Calculated properties

CdZnCl4, sheet
functional: PBEsol+D3(BJ)
electron affinity χ: 3.26 eV

ScFeCl₆, isolated sheet, isotropic in-plane strain of +1%
functional: PBEsol
electron affinity χ: 6.63 eV

WSSe, sheet
functional: r2SCAN
remark: doubtful
electron affinity χ: 4.01 eV

NaBiCl₄ (sodium tetrachlorobismuthate), isolated sheet, isotropic in-plane strain of +4%
functional: PBEsol
electron affinity χ: 4.85 eV

As₂O₂ClBr, isolated sheet
functional: PBEsol+D3
electron affinity χ: 4.09 eV

ordered PbS₀.₅Se₀.₅, isolated sheet, isotropic in-plane strain of +0.5%
functional: HSE06@PBE
electron affinity χ: 2.81 eV

CrSBr (chromium sulfur bromide), isolated sheet, uniaxial strain ε_yy = +2.4%, y in-plane and ⊥ shortest lattice vector
functional: PBEsol+U
electron affinity χ: 6.07 eV

ordered InSe₀.₅S₀.₅, isolated sheet, isotropic in-plane strain of -1.2%
functional: HSE06
remark: doubtful
electron affinity χ: 3.95 eV

GeBi2Te4, sheet, +1% biaxial strain in its plane
functional: r2SCAN
remark: doubtful
electron affinity χ: 4.19 eV

Ge₂MoCrTe₆, isolated sheet, uniaxial strain ε_yy = +0.5%, y in-plane and ⊥ shortest lattice vector
functional: rVV10
electron affinity χ: 4.93 eV

ordered W₀.₅Mo₀.₅Te₂, isolated sheet
functional: PBEsol
electron affinity χ: 3.76 eV

CdInAlO₄, isolated sheet
functional: TPSS
remark: doubtful
electron affinity χ: 4.46 eV

FePTe3, sheet, +1% uniaxial strain in its plane, at right angles to a shortest lattice vector
functional: PBEsol
electron affinity χ: 4.69 eV

SnS (tin(II) sulfide), isolated sheet, uniaxially strained by +0.8% along a shortest lattice vector
functional: LDA
electron affinity χ: 3.42 eV

HfSnS₄, isolated sheet
functional: HSE06
electron affinity χ: 6.02 eV

ScSbSeTe₂, isolated sheet, isotropic in-plane strain of +1%
functional: LDA
remark: doubtful
electron affinity χ: 4.20 eV